Calculated properties

Q: What does RPBE//rev-vdW-DF2 give for CHNC adsorbed on the Mo(111) surface (remark: the same calculation in rev-vdW-DF2 missed its lab check)?
A: The formation energy E_f with respect to gaseous CH4, NH3 and H2 is 3.15 eV.

Task: estimate the rev-vdW-DF2 result for V6C5 (space group P3_112) (remark: not checked against measurements).
Answer: free energy of formation at 200 °C from harmonic phonons -0.615 eV per atom, free energy of formation at 300 °C from harmonic phonons -0.608 eV per atom and free energy of formation at 400 °C from harmonic phonons -0.602 eV per atom

Q: What does RPBE on rescaled rev-vdW-DF2 geometries give for Si-terminated TaSi2(10-12) with one Si atom in the surface plane replaced by Pt (remark: the same calculation in rev-vdW-DF2 missed its lab check on pure metals)?
A: The substitution energy of Pt for Si relative to bulk Pt and bulk Si is 0.57 eV and the energy of segregation from the corresponding site 4.2 Å deep to this site (negative if favorable) is -0.29 eV.

Task: estimate the ωB97M-V//ωB97X-D3(BJ) result for the gas-phase reaction Hf(CH3)2Cp2 + C6H5OH → Hf(OC6H5)(CH3)2Cp + CpH (second reactant: a molecular model of a phenolic hydroxyl; surface modeled: an oxidised carbon mask, or a resist) (remark: not checked against measurements).
Answer: enthalpy change of the reaction at 298 K 7.7 kJ/mol, reaction Gibbs free energy (T = 100 °C, p = 1 bar) -1.7 kJ/mol, reaction Gibbs free energy (T = 200 °C, p = 1 bar) -2.9 kJ/mol, reaction Gibbs free energy (T = 300 °C, p = 1 bar) -3.9 kJ/mol and reaction Gibbs free energy (T = 400 °C, p = 1 bar) -4.7 kJ/mol

Task: estimate the RPBE result for β1-NiZn (remark: not checked against measurements).
Answer: ballistic-limit conductance per cross-sectional area, current crossing the (001) plane 1.00 ×10¹⁵ S/m², ballistic-limit conductance per cross-sectional area, current crossing the (100) plane 0.667 ×10¹⁵ S/m², ballistic-limit conductance per cross-sectional area, current crossing the (110) plane 0.577 ×10¹⁵ S/m², ballistic-limit conductance per cross-sectional area, current crossing the (101) plane 0.745 ×10¹⁵ S/m², ballistic-limit conductance per cross-sectional area, current crossing the (111) plane 0.700 ×10¹⁵ S/m² and orientation-averaged ballistic conductance per unit area 0.736 ×10¹⁵ S/m²

Task: estimate the DFT-HSE06 result for nitrogen substituting for oxygen in amorphous indium gallium zinc oxide (In:Ga:Zn = 3:1:1) (O site originally coordinated by two Zn at 1.91 and 1.94 Å and one In at 2.10 Å) (remark: a learned potential made the glass; not checked against measurements, and a related check on crystals missed; the RPA puts such levels lower in energy; one site in one model; may include the glass's own relaxation; includes a lasting rearrangement of the glass).
Answer: transition level ε(1+/1-) measured down from the CBM 0.55 eV

Task: estimate the rev-vdW-DF2 result for CCCC* → CCC* + C* on Si-terminated TiSi2(111) in the C54 structure (remark: this method missed its lab check; the surface itself rearranges).
Answer: transition-state energy relative to the adsorbed reactant 1.16 eV

Q: What does optB88-vdW//rev-vdW-DF2 give for the reaction Ta((CH3)3CNH)(NH)* → Ta((CH3)3CN)(NH)* + H* on N-terminated ε-TaN(10-11) (remark: the same calculation in rev-vdW-DF2 missed its lab check)?
A: The transition-state energy relative to the adsorbed reactant is 0.88 eV.

Task: estimate the optB88-vdW//rev-vdW-DF2 result for the reaction PF* → F* + P* on Rh(111) (remark: the same calculation in rev-vdW-DF2 missed its lab check).
Answer: transition-state energy relative to the adsorbed reactant 0.91 eV

Q: What does r2SCAN+rVV10//rev-vdW-DF2 give for MoO(NH)Cl3_ads → MoOCl3_ads + NH_ads on Mo2N(001) (β phase, Mo/N surface termination) (remark: this method puts whole depositions too far uphill)?
A: The reaction energy relative to isolated adsorbed species, without coadsorbate interactions is -0.61 eV.

Task: estimate the PBEsol ΔSCF on r2SCAN+rVV10 geometries result for a Te atom (bonded to 2 C) of gaseous diisopropyltellurium (Te(iPr)2) (free molecule) (remark: its lab check passed, but lacked some of these elements; its calibration, in a metal, may not carry over).
Answer: Te 3d5/2 ionization potential (IP, relative to vacuum, aligned to one experimental line) 578.83 eV

Task: estimate the transition-state theory on rev-vdW-DF2//r2SCAN+rVV10 result for the etch step *AsH + HBr(g) → Br (on 2 Ga) + *AsH-H (HBr splitting its H-Br bond) on GaAs(100)-(2×2), ending in As dimers with one H each (simulation cell with a 1.28 nm² cross-section parallel to the surface) (remark: not checked against measurements).
Answer: log10 of the rate per vacant site in s⁻¹ for barrier crossing from the gas phase, 1 Torr and 25 °C -1.8, log10 of the rate per vacant site in s⁻¹ for barrier crossing from the gas phase, 1 Torr and 250 °C 0.3, log10 of the rate per vacant site in s⁻¹ for barrier crossing from the gas phase, 1 Torr and 600 °C 1.5, log10 of the unimolecular rate constant in s⁻¹ at 25 °C, adsorbed state to transition state 3.0, log10 of the unimolecular rate constant in s⁻¹ at 250 °C, adsorbed state to transition state 7.1 and log10 of the unimolecular rate constant in s⁻¹ at 600 °C, adsorbed state to transition state 9.4

Task: estimate the r2SCAN with semicore states result for a Ga atom (bonded to 4 O at 1.81 to 1.90 Å) in a-InGaZnO4 (low density, 5.53 g/cc) (defect-free quenched configuration #8) (remark: such values missed their lab check; a learned potential made the glass).
Answer: ⁷¹Ga quadrupolar coupling constant C_Q 20.3 MHz

Q: What does ωB97M-V/SMD//B3LYP-D4 with 12 explicit outer waters give for the ligand-exchange equilibrium [TaO(OH)4(H2O)]⁻ + HF ⇌ [TaF(OH)5]⁻ + H2O in water (remark: not checked against measurements, and ωB97M-V/SMD's mean absolute error on binding constants is 1.8 log units)?
A: The log10 equilibrium constant (25 °C) is 7.1 and the ΔG° of reaction at 25 °C is -40.3 kJ/mol.

Task: estimate the transition-state theory on PBE0-D3(BJ) result for the gas-phase reaction InH2I → InH + HI (remark: not checked against measurements).
Answer: base-10 logarithm of the high-pressure limiting rate constant (in s⁻¹) at 200 °C -3.9, base-10 logarithm of the high-pressure limiting rate constant (in s⁻¹) at 300 °C -0.8 and base-10 logarithm of the high-pressure limiting rate constant (in s⁻¹) at 400 °C 1.3

Q: What does DFT-r2SCAN give for Re7B3 (space group P6_3mc) (DFT-r2SCAN optimised crystal structure)?
A: The average Fermi velocity is 3.22 ×10⁵ m/s.